According to r²SCAN+rVV10 with HSE06 band edges, monolayer SnS2 stacked on monolayer BiTeI has an electron barrier from the lower sheet into the upper of 0.426 eV.
At the r²SCAN+rVV10 with HSE06 band edges level, monolayer PbI2 stacked on monolayer GaSe shows an electron barrier from the lower sheet into the upper of -0.973 eV.